Calculated properties

r2SCAN+U run on cochromite (CoCr2O4), (111) facet, terminated by half a layer of Cr, with Co beneath, from the bulk band edges finished: ionization energy = 4.43 eV
DFT-HSE06 run on Al2(B3O7)(OH) in Pnma, (011) facet, Al-terminated, with H beneath, from the bulk band edges finished: ionization energy = 9.59 eV
DFT-HSE06 run on (10-14)-oriented Pb3(AsO4)2 surface in R-3m, O-terminated, with 2 O, As and Pb beneath, from the bulk band edges finished: ionization energy = 7.89 eV
r2SCAN+rVV10 run on (10-1)-oriented ordered Ba0.25Sr0.25Ca0.5Se surface in P2/m, BaCaSe2-terminated, with Se beneath, from the bulk band edges finished: ionization energy = 4.51 eV
DFT-HSE06 run on (100)-oriented Ag3PS4 surface in Pmn21, AgS-terminated, with AgPS2 beneath, from the bulk band edges finished: ionization energy = 6.07 eV
DFT-r2SCAN run on CaMoO4 in C2/m, (010) surface, ending in 2 O (out of 6 O) over Ca, half a plane of Mo, 4 O (out of 6 O) and Ca2Mo2O4, from the bulk band edges finished: ionization energy = 7.13 eV
r2SCAN+rVV10 run on (113)-oriented UP2S7 surface in Fddd, terminated by half a layer of S, with S, half a layer of S and PS beneath, from the bulk band edges finished: ionization energy = 6.36 eV
DFT-r2SCAN run on (201)-oriented melilite-type Y2Be2GeO7 surface, terminated by 2 O, with O beneath, from the bulk band edges finished: ionization energy = 6.84 eV
DFT-r2SCAN run on (103)-oriented Sr2Ti2As2OF2 surface in I4/mmm, TiO-terminated, with As beneath, from the bulk band edges finished: ionization energy = 3.06 eV
DFT-r2SCAN run on (100)-oriented MgB2O4 surface in C2/c, B-terminated, with 2 O beneath, from the bulk band edges finished: ionization energy = 7.06 eV
DFT-HSE06 run on (10-1)-oriented AgHgPS4 surface in Pc, terminated by half a layer of S, with S and AgHgP beneath, from the bulk band edges finished: ionization energy = 7.17 eV
DFT-HSE06 run on (10-14)-oriented SrZr4(AsO4)6 surface in R-3, O-terminated, with Zr2O2 beneath, from the bulk band edges finished: ionization energy = 8.67 eV